First-principles data

5-layer stack of InSe in AbbA BccB AbbA CaaC AbbA stacking, atomic planes listed from the bottom, A/B/C for anions and a/b/c for cations by rev-vdW-DF2 with spin-orbit coupling (remark: not checked against measurements) → CBM energy at the Γ point referenced to the top-surface vacuum level -5.058 eV, layer 1 character of the conduction-band minimum (bottom layer = 1) 18 %, layer 2 character of the conduction-band minimum (bottom layer = 1) 23 %, layer 3 character of the conduction-band minimum (bottom layer = 1) 22 %, layer 4 character of the conduction-band minimum (bottom layer = 1) 20 %, layer 5 character of the conduction-band minimum (bottom layer = 1) 17 %